Simulation summary

formula	case	theory	remark	result
periodic stack of TiO2 and SiO2 (001) layers sharing one rutile lattice	3 cation layers alternating with 1, unstressed Amm2 phase, parent rutile axes with a ≤ b	PBEsol on r²SCAN+rVV10 geometries	not checked against measurements	average BEC of Ti along a 5.54 e; avg. Ti Born effective charge (BEC, bb component) 5.54 e; Born effective charge along c averaged over all Ti ions 6.92 e; average BEC of Si along a 4.73 e; avg. Si Born effective charge (BEC, bb component) 4.73 e; Born effective charge along c averaged over all Si ions 5.14 e
perovskite SrTiO3:Hf (1 Hf_Ti per 4 f.u.)	(110) layer biaxially strained by -2%, P1 space group, pseudocubic a axis no longer than b	PBEsol on r²SCAN+rVV10 geometries	not checked against measurements; for one orientation of the dopants	average BEC of Ti along a 6.51 e; avg. Ti Born effective charge (BEC, bb component) 6.55 e; Born effective charge along c averaged over all Ti ions 6.92 e; average BEC of O along a -3.01 e; avg. O Born effective charge (BEC, bb component) -3.02 e; Born effective charge along c averaged over all O ions -3.12 e
anatase-type TiO2 with Si occupying 1 of the Ti sites in 8 formula units	(101) film at -2% biaxial strain, space group Cm, the ideal anatase cell's axes	PBEsol on r²SCAN+rVV10 geometries	not checked against measurements	average BEC of Ti along a 6.07 e; avg. Ti Born effective charge (BEC, bb component) 6.37 e; Born effective charge along c averaged over all Ti ions 5.48 e; average BEC of Si along a 4.82 e; avg. Si Born effective charge (BEC, bb component) 4.90 e; Born effective charge along c averaged over all Si ions 4.36 e
perovskite SrTiO3 with 1 Sr replaced by Na and 1 O by F in a supercell of 4 formula units	lowest-energy configuration found, zero stress, space group Cm, pseudocubic axes with a ≤ b ≤ c	PBEsol on r²SCAN+rVV10 geometries	not checked against measurements	average BEC of Ti along a 6.81 e; avg. Ti Born effective charge (BEC, bb component) 6.19 e; Born effective charge along c averaged over all Ti ions 6.69 e; average BEC of O along a -3.14 e; avg. O Born effective charge (BEC, bb component) -2.83 e; Born effective charge along c averaged over all O ions -3.12 e
(001)-oriented SrTiO3/LaAlO3 perovskite superlattice	period of 3 + 1 cation planes, relaxed to zero stress, P4bm symmetry, axes apc ≤ bpc	PBEsol on r²SCAN+rVV10 geometries	not checked against measurements	average BEC of Ti along a 7.05 e; avg. Ti Born effective charge (BEC, bb component) 7.05 e; Born effective charge along c averaged over all Ti ions 5.93 e; average BEC of Al along a 2.97 e; avg. Al Born effective charge (BEC, bb component) 2.97 e; Born effective charge along c averaged over all Al ions 4.13 e
rutile TiO2 with 2 Y for Ti and 1 O vacancy in 8 formula units	lowest arrangement found, (110) film clamped to the lattice of IrO2, space group Cm, the ideal rutile cell's axes a ≤ b	PBEsol on r²SCAN+rVV10 geometries	not checked against measurements; the rutile cell is partly reconstructed; for one orientation of the dopants	average BEC of Ti along a 4.88 e; avg. Ti Born effective charge (BEC, bb component) 5.28 e; Born effective charge along c averaged over all Ti ions 5.87 e; average BEC of Y along a 3.75 e; avg. Y Born effective charge (BEC, bb component) 4.07 e; Born effective charge along c averaged over all Y ions 4.40 e
rutile TiO2 with 1 Dy_Ti and 1 H_i per 8-f.u. cell	stress-free P1 cell, most stable atomic arrangement found, axes from the ideal rutile unit cell (a ≤ b)	PBEsol on r²SCAN+rVV10 geometries	not checked against measurements	average BEC of Ti along a 5.60 e; avg. Ti Born effective charge (BEC, bb component) 5.72 e; Born effective charge along c averaged over all Ti ions 6.70 e; average BEC of Dy along a 4.27 e; avg. Dy Born effective charge (BEC, bb component) 4.37 e; Born effective charge along c averaged over all Dy ions 5.05 e
Sc/F co-substituted anatase TiO2 with 1 Sc on the Ti sublattice and 1 F on the O sublattice per 8 f.u.	lowest arrangement found, stress-free, space group Cmm2, the ideal anatase cell's axes a ≤ b	PBEsol on r²SCAN+rVV10 geometries	not checked against measurements	average BEC of Ti along a 6.10 e; avg. Ti Born effective charge (BEC, bb component) 6.48 e; Born effective charge along c averaged over all Ti ions 5.57 e; average BEC of Sc along a 3.72 e; avg. Sc Born effective charge (BEC, bb component) 4.62 e; Born effective charge along c averaged over all Sc ions 4.22 e